Computed values

An added Mo atom in V2AlC (P63/mmc) (having taken the site of one Al, which it pushed off) was studied in r2SCAN meta-GGA, where its atomic magnetic moment of molybdenum equals 0 Bohr magnetons, its relaxation volume ΔV_rel equals 18.3 Å3, its nearest Mo–Al separation equals 2.45 Å and its nearest Mo–V separation equals 2.62 Å.